Calculated properties

W7Rh2Sn (P4/mmm) by GGA-PBE → average volume per atom 16 Å³/atom